First-principles data

compound & system & theory & remark & log10 of the rate constant of the reaction from the adsorbed state in s⁻¹ (250 °C) \\
\hline
Ru(0001), with a full layer of H in fcc hollows & reaction HfCp(NMe2)3 → Hf(C5H5)(NMe2)2* + NMe2* (HfCp(NMe2)3 = (cyclopentadienyl)tris(dimethylamido)hafnium), 1.01 nm² cell, gas at 10 Pa & transition-state theory on r²SCAN+rVV10 & this method missed its lab check on sticking probabilities; a lower, reacted state exists; an approximate top, which may be no true saddle; another reaction may be faster; crowded by its periodic images; with estimated vibrations & -0.6 \\